Simulation summary

With PBEsol, we obtain for Ga7 N3 P2 Sb2 (space group R3m) a near-Fermi-level density of states (DOS, window half-width ≈ 0.4 eV) of 0.234 states/eV per atom. With WC, we obtain for LiYAl4 (space group P-3m1) a near-Fermi-level density of states (DOS, window half-width ≈ 0.4 eV) of 0.429 states/eV per atom.